We ran Boltzmann equation in r2SCAN, with Ag's mass set to 63.5 on calcium silver cobalt nitride (Ca2AgCoN2) (space group Pmmm, No. 47) (temperature: 300, mass of: Ag, mass: 63.5) and found that its mean width of the phonons, as a share of their frequency, at 300 K by the Boltzmann equation in r2SCAN, with one element's mass changed is 3.56 %, its share of the lattice thermal conductivity that is tunnelling between modes at 300 K by the Boltzmann equation in r2SCAN, with one element's mass changed is 3.99 %, its share of the heat-carrying phonons' scattering that is by four-phonon collisions at 300 K by the Boltzmann equation in r2SCAN, with one element's mass changed is 19.6 % and its free path beyond which half of the heat is carried at 300 K by the Boltzmann equation in r2SCAN, with one element's mass changed is 9.1 nm. We ran Boltzmann equation in r2SCAN, with Li's mass set to 28 on lithium yttrium aluminum oxide (LiY2AlO) (space group P4/mmm, No. 123) (temperature: 300, mass of: Li, mass: 28.0) and found that its mean width of the phonons, as a share of their frequency, at 300 K by the Boltzmann equation in r2SCAN, with one element's mass changed is 1.60 %, its share of the lattice thermal conductivity that is tunnelling between modes at 300 K by the Boltzmann equation in r2SCAN, with one element's mass changed is 1.66 %, its share of the heat-carrying phonons' scattering that is by four-phonon collisions at 300 K by the Boltzmann equation in r2SCAN, with one element's mass changed is 7.7 % and its free path beyond which half of the heat is carried at 300 K by the Boltzmann equation in r2SCAN, with one element's mass changed is 31.4 nm. We ran Boltzmann equation in r2SCAN, with Mg's mass set to 112.4 on magnesium manganese telluride (Mg3MnTe4) (space group P-4m2, No. 115) (temperature: 300, grain: 50, mass of: Mg, mass: 112.4) and found that its mean width of the phonons, as a share of their frequency, at 300 K by the Boltzmann equation in r2SCAN, with one element's mass changed is 1.20 %, its share of the lattice thermal conductivity that is tunnelling between modes at 300 K by the Boltzmann equation in r2SCAN, with one element's mass changed is 1.07 %, its share of the heat-carrying phonons' scattering that is by four-phonon collisions at 300 K by the Boltzmann equation in r2SCAN, with one element's mass changed is 17.9 % and its free path beyond which half of the heat is carried at 300 K by the Boltzmann equation in r2SCAN, with one element's mass changed is 166.2 nm. When CaFeOSe (space group Pnma, No. 62) (temperature: 300, mass of: O, mass: 64.0) is calculated with Boltzmann equation in r2SCAN, with O's mass set to 64, the mean width of the phonons, as a share of their frequency, at 300 K by the Boltzmann equation in r2SCAN, with one element's mass changed is 1.77 %, the share of the lattice thermal conductivity that is tunnelling between modes at 300 K by the Boltzmann equation in r2SCAN, with one element's mass changed is 4.87 %, the share of the heat-carrying phonons' scattering that is by four-phonon collisions at 300 K by the Boltzmann equation in r2SCAN, with one element's mass changed is 9.7 % and the free path beyond which half of the heat is carried at 300 K by the Boltzmann equation in r2SCAN, with one element's mass changed is 30.8 nm. We ran Boltzmann equation in r2SCAN, with Ti's mass set to 91.2 on hafnium titanium oxide (Hf7TiO16) (space group P-1, No. 2) (temperature: 300, mass of: Ti, mass: 91.2) and found that its mean width of the phonons, as a share of their frequency, at 300 K by the Boltzmann equation in r2SCAN, with one element's mass changed is 1.80 %, its share of the heat-carrying phonons' scattering that is by four-phonon collisions at 300 K by the Boltzmann equation in r2SCAN, with one element's mass changed is 5.5 % and its free path beyond which half of the heat is carried at 300 K by the Boltzmann equation in r2SCAN, with one element's mass changed is 37.7 nm. When barium strontium magnesium fluoride (Ba3SrMg4F16) (space group Cm, No. 8) (temperature: 300, mass of: Sr, mass: 137.3) is calculated with Boltzmann equation in r2SCAN, with Sr's mass set to 137.3, the mean width of the phonons, as a share of their frequency, at 300 K by the Boltzmann equation in r2SCAN, with one element's mass changed is 8.10 %. We ran Boltzmann equation in r2SCAN, with Li's mass set to 65 on spinel LiCrGeO4 (space group Imma, No. 74) (temperature: 300, mass of: Li, mass: 65.0) and found that its mean width of the phonons, as a share of their frequency, at 300 K by the Boltzmann equation in r2SCAN, with one element's mass changed is 0.90 %, its share of the lattice thermal conductivity that is tunnelling between modes at 300 K by the Boltzmann equation in r2SCAN, with one element's mass changed is 2.00 %, its share of the heat-carrying phonons' scattering that is by four-phonon collisions at 300 K by the Boltzmann equation in r2SCAN, with one element's mass changed is 5.0 % and its free path beyond which half of the heat is carried at 300 K by the Boltzmann equation in r2SCAN, with one element's mass changed is 93.0 nm. When Cd4MnTe5 (space group I-4) (temperature: 300, grain: 50, mass of: Mn, mass: 112.4) is calculated with Boltzmann equation in r2SCAN, with Mn's mass set to 112.4, the mean width of the phonons, as a share of their frequency, at 300 K by the Boltzmann equation in r2SCAN, with one element's mass changed is 2.33 %, the share of the lattice thermal conductivity that is tunnelling between modes at 300 K by the Boltzmann equation in r2SCAN, with one element's mass changed is 2.62 %, the share of the heat-carrying phonons' scattering that is by four-phonon collisions at 300 K by the Boltzmann equation in r2SCAN, with one element's mass changed is 27.5 % and the free path beyond which half of the heat is carried at 300 K by the Boltzmann equation in r2SCAN, with one element's mass changed is 206.0 nm. We ran Boltzmann equation in r2SCAN+rVV10, with Hg's mass set to 112.4 on HgGaSbTe (space group R3m, No. 160) (temperature: 300, mass of: Hg, mass: 112.4) and found that its mean width of the phonons, as a share of their frequency, at 300 K by the Boltzmann equation in r2SCAN, with one element's mass changed is 4.10 %, its share of the lattice thermal conductivity that is tunnelling between modes at 300 K by the Boltzmann equation in r2SCAN, with one element's mass changed is 3.00 %, its share of the heat-carrying phonons' scattering that is by four-phonon collisions at 300 K by the Boltzmann equation in r2SCAN, with one element's mass changed is 33.0 % and its free path beyond which half of the heat is carried at 300 K by the Boltzmann equation in r2SCAN, with one element's mass changed is 15.5 nm. When mercury cadmium telluride (Hg3CdTe4) (space group P-43m, No. 215) (temperature: 300, mass of: Cd, mass: 200.6) is calculated with Boltzmann equation in r2SCAN, with Cd's mass set to 200.6, the mean width of the phonons, as a share of their frequency, at 300 K by the Boltzmann equation in r2SCAN, with one element's mass changed is 5.19 %, the share of the lattice thermal conductivity that is tunnelling between modes at 300 K by the Boltzmann equation in r2SCAN, with one element's mass changed is 8.51 %, the share of the heat-carrying phonons' scattering that is by four-phonon collisions at 300 K by the Boltzmann equation in r2SCAN, with one element's mass changed is 49.9 % and the free path beyond which half of the heat is carried at 300 K by the Boltzmann equation in r2SCAN, with one element's mass changed is 21.6 nm. When barium calcium cobalt nitride (BaCaCoN2) (space group C2/m, No. 12) (temperature: 300, mass of: Ba, mass: 87.6) is calculated with Boltzmann equation in r2SCAN, with Ba's mass set to 87.6, the mean width of the phonons, as a share of their frequency, at 300 K by the Boltzmann equation in r2SCAN, with one element's mass changed is 2.16 %, the share of the lattice thermal conductivity that is tunnelling between modes at 300 K by the Boltzmann equation in r2SCAN, with one element's mass changed is 2.72 %, the share of the heat-carrying phonons' scattering that is by four-phonon collisions at 300 K by the Boltzmann equation in r2SCAN, with one element's mass changed is 5.6 % and the free path beyond which half of the heat is carried at 300 K by the Boltzmann equation in r2SCAN, with one element's mass changed is 32.8 nm. When cerium osmium boride (CeOs4B4) (space group P4_2/n, No. 86) (temperature: 300, mass of: B, mass: 190.0) is calculated with Boltzmann equation in r2SCAN, with B's mass set to 190, the mean width of the phonons, as a share of their frequency, at 300 K by the Boltzmann equation in r2SCAN, with one element's mass changed is 0.86 %, the share of the lattice thermal conductivity that is tunnelling between modes at 300 K by the Boltzmann equation in r2SCAN, with one element's mass changed is 3.97 %, the share of the heat-carrying phonons' scattering that is by four-phonon collisions at 300 K by the Boltzmann equation in r2SCAN, with one element's mass changed is 2.7 % and the free path beyond which half of the heat is carried at 300 K by the Boltzmann equation in r2SCAN, with one element's mass changed is 86.1 nm. When nickel platinum fluoride (NiPtF6) (space group R-3, No. 148) (temperature: 300, mass of: Pt, mass: 95.6) is calculated with Boltzmann equation in r2SCAN, with Pt's mass set to 95.6, the mean width of the phonons, as a share of their frequency, at 300 K by the Boltzmann equation in r2SCAN, with one element's mass changed is 2.20 %, the share of the lattice thermal conductivity that is tunnelling between modes at 300 K by the Boltzmann equation in r2SCAN, with one element's mass changed is 3.00 %, the share of the heat-carrying phonons' scattering that is by four-phonon collisions at 300 K by the Boltzmann equation in r2SCAN, with one element's mass changed is 8.0 % and the free path beyond which half of the heat is carried at 300 K by the Boltzmann equation in r2SCAN, with one element's mass changed is 34.9 nm. When lithium nickel fluoride (Li2Ni3F8) (space group C2/m, No. 12) (temperature: 300, mass of: Ni, mass: 7.0) is calculated with Boltzmann equation in r2SCAN, with Ni's mass set to 7, the mean width of the phonons, as a share of their frequency, at 300 K by the Boltzmann equation in r2SCAN, with one element's mass changed is 1.74 %, the share of the lattice thermal conductivity that is tunnelling between modes at 300 K by the Boltzmann equation in r2SCAN, with one element's mass changed is 3.79 %, the share of the heat-carrying phonons' scattering that is by four-phonon collisions at 300 K by the Boltzmann equation in r2SCAN, with one element's mass changed is 8.5 % and the free path beyond which half of the heat is carried at 300 K by the Boltzmann equation in r2SCAN, with one element's mass changed is 31.6 nm. We ran Boltzmann equation in r2SCAN, with Cd's mass set to 24.3 on Cd3MnTe4 (space group Pmm2) (temperature: 300, mass of: Cd, mass: 24.3) and found that its mean width of the phonons, as a share of their frequency, at 300 K by the Boltzmann equation in r2SCAN, with one element's mass changed is 1.62 %, its share of the lattice thermal conductivity that is tunnelling between modes at 300 K by the Boltzmann equation in r2SCAN, with one element's mass changed is 1.10 %, its share of the heat-carrying phonons' scattering that is by four-phonon collisions at 300 K by the Boltzmann equation in r2SCAN, with one element's mass changed is 25.5 % and its free path beyond which half of the heat is carried at 300 K by the Boltzmann equation in r2SCAN, with one element's mass changed is 216.1 nm. We ran Boltzmann equation in r2SCAN+rVV10, with Hg's mass set to 114.8 on HgIn4As4Se (space group R3m, No. 160) (temperature: 300, grain: 20, mass of: Hg, mass: 114.8) and found that its mean width of the phonons, as a share of their frequency, at 300 K by the Boltzmann equation in r2SCAN, with one element's mass changed is 2.87 %, its share of the lattice thermal conductivity that is tunnelling between modes at 300 K by the Boltzmann equation in r2SCAN, with one element's mass changed is 4.02 %, its share of the heat-carrying phonons' scattering that is by four-phonon collisions at 300 K by the Boltzmann equation in r2SCAN, with one element's mass changed is 34.1 % and its free path beyond which half of the heat is carried at 300 K by the Boltzmann equation in r2SCAN, with one element's mass changed is 26.5 nm.